Calculated properties

Q: What does HSE06 hybrid DFT give for an O vacancy paired with a Ti-on-Hf substitution in zircon-type HfSiO<sub>4</sub> (charge -2, spin 1, about Cs symmetry, nucleus: O with 1 Si at 1.61 Å, 1 Hf at 2.17 Å and 1 Ti at 2.21 Å, 2.21 Å from the atom with the most spin, mean of 2 alike)?
A: The ¹⁷O A-tensor eigenvalue of smallest magnitude is 1.15 MHz, the oxygen-17 hyperfine interaction tensor eigenvalue with the middle absolute value is 2.44 MHz, the oxygen-17 hyperfine interaction tensor eigenvalue farthest from zero is 3.35 MHz and the core-polarization contribution to the ¹⁷O isotropic hyperfine coupling constant is 0.15 MHz.

Task: estimate the HSE06-D3(BJ)//r2SCAN+rVV10 result for the reaction Ti(HCOO)3* + F* + HCOOH(g) → Ti(HCOO)4* + HF(g) at a top Ti atom (originally bonded to 4 O and 2 F) on fluorinated anatase TiO<sub>2</sub>(101) carrying 10.3 F/nm² (1.16 nm² cell) (remark: not checked against measurements).
Answer: reaction energy for uptake of the ligand 0.27 eV

Q: What does rev-vdW-DF2 give for the elementary step CHC* → C2* + H* at the Al/Ru-terminated (110) surface of RuAl?
A: The length of the breaking C-H bond in the transition state is 1.50 Å, the imaginary frequency of the transition state (magnitude, rigid slab) is 942 cm^-1, the net adsorbate charge at the transition state from Bader analysis is -1.41 e and the ZPE difference between transition state and initial state is -0.16 eV.

Q: What does PBE0-D3(BJ)//ωB97X-D3(BJ) give for the gas-phase dissociative electron attachment e⁻ + InCp3 → InCp2 + Cp⁻ (remark: not checked against measurements)?
A: The thermochemical onset at 0 K is 0.28 eV.

Task: estimate the r2SCAN ΔSCF on r2SCAN+rVV10 geometries result for a surface C atom (bonded to 3 C, and to O of the adsorbate; level with the adsorbate-free surface's top heavy atom) beside reacted atomic O (turned into OH (with H from the slab, on C)) on hydrogen-terminated diamond(111) with one H per top C atom (coverage 1.14 per nm²) (remark: other products may be lower).
Answer: BE(C 1s) relative to E<sub>vac</sub> of the surface prior to adsorption (single-line experimental calibration) 289.78 eV, C 1s CLS relative to the substrate component 1.58 eV, C 1s CLS in the initial-state approximation, relative to the substrate peak 1.28 eV and screening component of the substrate-referenced carbon 1s binding-energy shift 0.30 eV

Task: estimate the optB86b-vdW on r2SCAN geometries result for Co diffusion by exchange with a vacancy in nickel silicide Ni<sub>3</sub>Si (space group Pm-3m, #221) (on Ni's site, paired with a vacancy of Ni) (remark: not checked against measurements; an upper bound; activation energies built on it missed their lab check).
Answer: migration barrier in all three dimensions 1.13 eV and highest transition-state energy among the impurity hops, referenced to the ground-state impurity–vacancy complex 1.13 eV

Q: What does HISS give for Au on Ga's site in β-Ga2O3 (space group C2/m) (on the Ga site with 6 O neighbours at a mean 2.00 Å, net spin 1 μB at charge +1 and 0 μB at charge 0) (remark: the host also self-traps holes; such values missed their lab check)?
A: The vertical emission energy for radiative hole capture at charge state 0 is 1.21 eV and the vertical optical transition energy for hole ionization at q = +1 is 3.78 eV.

Q: What does r2SCAN ΔSCF on HSE06 geometries give for an O atom (bonded to 1 Ga at 1.85 Å, 1 Zn at 1.89 Å and 1 In at 2.19 Å; 3.6 Å from the defect's centre; 1.7 Å into the amorphous In3GaZn2O8 from the interface) at an In vacancy with added H (charge -2; 2.3 Å into the amorphous In3GaZn2O8 from the interface) in a stack of a-Al<sub>2</sub>O<sub>3</sub>-coated a-In<sub>3</sub>GaZn<sub>2</sub>O<sub>8</sub> (remark: atoms' shifts narrowly missed their lab check; one small model of the interface; includes a wider rearrangement of the stack; atoms move off their sites)?
A: The O 1s core-level shift relative to the same atom in the defect-free structure is -0.13 eV.

Q: What does HSE06 hybrid DFT give for O interstitial in 3:2:1 (In:Ga:Zn) amorphous In-Ga-Zn oxide (at a site where it rests at charge 0 as a peroxide ion, with O bonded to Ga at 1.88 Å, In at 2.26 Å, and O bonded to In at 2.10 Å, In at 2.24 Å) (remark: a learned potential made the glass; not checked against measurements, and a related check on crystals missed; one site in one model)?
A: The (0/2−) defect level above the top of the valence band is 1.55 eV.

Q: What does r2SCAN meta-GGA give for an O atom (bonded to 1 Ga and 3 Zn; 3.60 Å from the defect) at an O vacancy holding one H (charge -1; as H on metal; the missing O was bonded to 2 Ga and 1 Zn; nearest metals Ga at 1.8 Å, Ga at 1.8 Å, Zn at 2.4 Å, Zn at 3.0 Å and Zn at 3.3 Å) in amorphous Ga-Zn oxide (Ga:Zn = 1:1) (remark: such values missed their lab check; a learned potential made the glass; metals trap two of the electrons)?
A: The ¹⁷O quadrupole coupling C_Q (eQV_zz/h) is -3.04 MHz and the quadrupolar asymmetry parameter η<sub>Q</sub> is 0.38.

Task: estimate the r2SCAN with HSE06 band edges result for a Pd-on-Al substitution in luzonite Ga<sub>3</sub>AlAs<sub>4</sub> (space group P-43m, #215) (an ordered alloy) (remark: a charge may not be stable).
Answer: most positive stable charge 2 e

Q: What does rev-vdW-DF2 with spin-orbit coupling give for a 6-layer WS<sub>2</sub> multilayer stacked AbA BcB CaC AbA BcB AbA from the bottom up (sites lettered from the bottom, anions in capitals) (remark: not checked against measurements)?
A: The layer-resolved VBM weight (layer 6, numbered bottom to top) is 10 %, the conduction band edge at a fraction 0.53 of the path from Γ to K with respect to the vacuum level above the slab is -4.484 eV, the contribution of layer 1 from the bottom to the conduction band minimum is 32 %, the contribution of layer 2 from the bottom to the conduction band minimum is 39 %, the contribution of layer 3 from the bottom to the conduction band minimum is 21 % and the contribution of layer 4 from the bottom to the conduction band minimum is 7 %.